Simulation summary

DD-r2SCAN + one-dimensional multiphonon theory with HSE06 coupling run on beta-Si3N4, Ta_Si, spin magnetic moments of 1 and 0 μB in charge states -2 and -3, respectively (remark: one vibration describes it poorly; the repulsion is overstated; such values missed their lab check badly, and real capture can be far faster) finished: direct MPE electron capture cross section at 300 K (initial charge -2) = 1.5e-24 cm²